| Crystal | Space group | System | Theory | Remark | Result |
|---|---|---|---|---|---|
| orthorhombic Hf₃TaN₄ (hafnium tantalum nitride) | Pmm2, orthorhombic | under uniaxial strain of +0.75% in the [100] direction | DFT (r2SCAN) | - | density of states within about 0.2 eV of the Fermi level 0.308 states/eV per atom; energy relative to the unstrained cell 1.010 meV/atom; uniaxial stress, positive in tension 3.801 GPa |
| CrAg3Te4 | P-43m | - | DFT (LDA) | - | lowest optical phonon at the zone centre (negative if imaginary) 29.09 cm⁻¹ |
| orthorhombic K₂Li₄BiSb (potassium lithium bismuth antimonide) | Pmm2, orthorhombic | - | DFT (r2SCAN) | - | lowest optical phonon at the zone centre (negative if imaginary) 65.08 cm⁻¹ |
| cubic Ca₄TeO₃ | Pm-3m, cubic | - | MS1 | - | energy of formation -2.02 eV/atom |
| rhombohedral Sr₂AsCl | R-3m, rhombohedral | +2% biaxial strain parallel to (0001) | vdW-DF2 | - | computed band gap 0.96 eV |
| Sr2AgAl | P4/mmm | - | DFT (LDA) | doubtful | density of states within about 0.2 eV of the Fermi level 0.675 states/eV per atom |
| orthorhombic Cu₂Au intermetallic | Immm, orthorhombic | - | rSCAN | - | energy of formation -0.04 eV/atom |
| tetragonal ordered Hf₀.₅Ti₁.₅MoPt | I4mm, tetragonal | +1.2% biaxial strain parallel to (110) | DFT (r2SCAN) | - | density of states within about 0.2 eV of the Fermi level 0.613 states/eV per atom; energy relative to the unstrained cell 3.597 meV/atom; mean in-plane stress, positive in tension 3.072 GPa |
| cubic Nb₃Pd intermetallic | Pm-3n, cubic | - | DFT (LDA) | - | density of states within about 0.2 eV of the Fermi level 1.163 states/eV per atom; shear modulus (Hill average) 75.98 GPa; Young's modulus (Hill average) 204.0 GPa; elastic constant C11 389.6 GPa; elastic constant C12 129.3 GPa; elastic constant C44 52.15 GPa |
| monoclinic Sc₆As₃Te₂Se | C2/m, monoclinic | - | DFT-PBEsol | - | computed band gap 0.00 eV |
| tetragonal SrPdGe₃ (strontium palladium germanide) | I4mm, tetragonal | - | PET-OMat-S (machine-learned potential) | - | volume 21.3 Å³/atom |
| trigonal RuSrTeO₆ | P312, trigonal | under uniaxial strain of -2.4% in the [0001] direction | BEEF-vdW | - | largest spin moment on one atom 1.473 μB; energy relative to the unstrained cell 2.613 meV/atom; uniaxial stress, positive in tension -2.083 GPa |
| tetragonal ZrAlSe (zirconium aluminum selenide) | P4/nmm, tetragonal | - | hybrid DFT (HSE06) | - | lowest optical phonon at the zone centre (negative if imaginary) 103.8 cm⁻¹ |
| CdHg4SSe4 | I-4m2 | - | DFT-PBEsol | - | elastic constant C44 22.01 GPa; Poisson's ratio (Hill average) 0.373; longitudinal speed of sound in a polycrystal 3.116 km/s; transverse speed of sound in a polycrystal 1.400 km/s; elastic Debye temperature 154.9 K |
| rhombohedral Ga₅N₄Sb | R3m, rhombohedral | - | DFT (r2SCAN) | doubtful | density of states within about 0.2 eV of the Fermi level 0.126 states/eV per atom |
| tetragonal Sc₆CoNi₃Zn₂ intermetallic | I4mm, tetragonal | -0.8% biaxial strain parallel to (001) | DFT (r2SCAN) | without LO-TO splitting | top optical phonon 273 cm-1 |
| rhombohedral LuCuO₂ (lutetium copper oxide) | R-3m, rhombohedral | -1% biaxial strain parallel to (10-10) | MACE-MPA-0 (machine-learned potential) | without LO-TO splitting | top optical phonon 642 cm-1 |
| Nb2Si3C5 | P3m1 | - | DFT (r2SCAN) | - | density 4.598 g/cm³; mean distance to the nearest neighbour 1.940 Å; lattice constant a 3.185 Å; lattice constant c 13.57 Å; mean distance from the Nb site to its 4 nearest neighbours 2.079 Å |
| D0a Ni₃Nb | - | +1.6% biaxial strain parallel to (010) | DFT-PBEsol | - | lowest optical phonon at the zone centre (negative if imaginary) 134.0 cm⁻¹ |
| monoclinic CsScSe₂ (cesium scandium selenide) | C2/c, monoclinic | - | DFT-PBEsol | - | energy of formation -1.48 eV/atom |
| trigonal Zr₂PtS₆ (zirconium platinum sulfide) | P-3m1, trigonal | under uniaxial strain of +1% in the [1-100] direction | HSE06+D3 | - | computed band gap 1.32 eV |
| HfZr3B4 | Cm | - | DFT-PBEsol | - | volume 13.1 Å³/atom |
| tetragonal InHCl | I4/mmm, tetragonal | external pressure of 6 GPa | DFT-PBEsol | - | lowest optical phonon at the zone centre (negative if imaginary) 41.58 cm⁻¹ |
| Ta4Au | Fmmm | - | r2SCAN+SOC | - | density of states within about 0.4 eV of the Fermi level 0.908 states/eV per atom |
| Ti2N2O | I4/mmm | - | PBEsol+U | - | computed band gap 1.25 eV |
| orthorhombic Al₂GaPAs₂ | Imm2, orthorhombic | - | DFT (r2SCAN) | - | lattice constant a 3.963 Å; lattice constant b 11.89 Å; lattice constant c 5.605 Å; density 3.829 g/cm³; mean distance to the nearest neighbour 2.400 Å; mean distance from P to its 2 nearest neighbours 2.372 Å |
| orthorhombic CaMgLa₂ intermetallic | Pmm2, orthorhombic | - | hybrid DFT (HSE06) | - | bulk modulus 22 GPa |
| orthorhombic BaPtAu₄ intermetallic | Cmmm, orthorhombic | external pressure of 1 GPa | optB88-vdW | - | volume 21.7 Å³/atom |
| cubic Ga₄P₃Bi | P-43m, cubic | - | PBEsol+D3 | - | volume 22.6 Å³/atom |
| orthorhombic Cu₂SiS₃ | Cmc2₁, orthorhombic | -3% biaxial strain parallel to (001) | hybrid DFT (HSE06) | - | lowest optical phonon at the zone centre (negative if imaginary) 69.88 cm⁻¹ |
| orthorhombic TaRh₅ intermetallic | Cmmm, orthorhombic | - | PBEsol+DMFT | - | largest lasting moment of a d shell in the paramagnet 0.088 μB; largest instantaneous moment of a d shell 1.283 μB; mass enhancement of the quasiparticles 1.173 |
| rhombohedral MgSnBr₆ (magnesium tin bromide) | R-3, rhombohedral | - | DFT-PBEsol | doubtful | static permittivity 12.1 |